First-principles data

formula  space group  functional  result  experimental value
AlSbO4  P21/c, No. 14  PBEsol  static k value 12  AlSbO4 (P42/mnm): static permittivity 6.3 (ceramic, at 4 GHz)
Ca3Y2ScPt6  C2, No. 5  PBEsol  calculated VBM–CBM gap 0.0 eV  -
ordered Hf1.5Ti0.5AlC  P3m1, No. 156  r2SCAN+SOC  density of states N(E) averaged over approximately EF ± 0.2 eV 0.296 states/eV per atom  -
GaBiTeSe  Cm, No. 8  GW (G₀W₀@HSE06)  calculated VBM–CBM gap 0.4 eV  -